PBEsol+DMFT gives the (100) surface of FePdP in P4/nmm (10.8 Å film) a largest long-lived d-shell local moment in the paramagnetic state of 1.786 Bohr magnetons, a largest equal-time local magnetic moment of any d shell of 2.297 Bohr magnetons and a QP mass enhancement of 2.943.
PBEsol+DMFT predicts that substitutional vanadium on the indium site in chalcopyrite copper indium disulfide in I-42d (1 out of 8) has a largest long-lived d-shell local moment in the paramagnetic state of 2.113 Bohr magnetons and a largest equal-time local magnetic moment of any d shell of 2.419 Bohr magnetons.